formula	case	functional	remark	log10 of the defect's diffusivity in cm²/s (at 100 °C, Fermi level at the conduction band minimum, with trapping at charge 0)	log10 of the defect's diffusivity in cm²/s (at 200 °C, Fermi level at the conduction band minimum, with trapping at charge 0)	log10 of the defect's diffusivity in cm²/s (at 300 °C, Fermi level at the conduction band minimum, with trapping at charge 0)	log10 of the defect's diffusivity in cm²/s (at 400 °C, Fermi level at the conduction band minimum, with trapping at charge 0)
oxygen vacancy in amorphous In–Ga–Zn–O (In:Ga:Zn = 1:3:2)	S8 (168-atom structural model)	r2SCAN + transition-state theory	a learned potential made the glass; not checked against measurements	-22.2	-17.9	-15.1	-13.1